formula	symmetry	case	functional	theoretical smallest direct gap [eV]	experimental value
tetragonal SnZnO$_2$	P4mm	-	HSE06@PBE	2.489	-
rhombohedral Zn$_5$STe$_4$	R3m	-	LAK	1.145	-
rhombohedral NaTaS$_3$	R3m	P = 2 GPa	MS2	1.714	-
rhombohedral Mg$_3$ZnO$_4$	R$\bar{3}$m	[11$\bar{2}$0] axis strained uniaxially by +1%	GGA-PBEsol	3.016	-
orthorhombic AlInN$_2$	Cmmm	-	LAK	2.845	Al0.5In0.5N (alloy, wurtzite, P63mc): optical gap 2.56 eV (film, sputtered on sapphire, degenerate n-type 10^20-10^21 cm-3, Burstein-Moss shifted)
orthorhombic Pb$_3$ZrTi$_2$O$_9$	Pmm2	ε$_{biax}$ = +3% in the (100) plane, all other strains zero	optB88-vdW	2.210	-
cubic Pb$_2$SnTiO$_6$	Fm$\bar{3}$m	-	GW (G0W0@PBE)	3.906	-
hafnium(IV) sulfide	-	2D form, biaxial in-plane strain ε = +3%	HSE06@PBE	3.243	-